- Σ3 [1-10] asymmetric tilt grain boundary with (7 7 -11)/(-5 -5 13) boundary planes in fcc Rh: r²SCAN (remark: not checked against measurements) work of separation 4.08 J m-2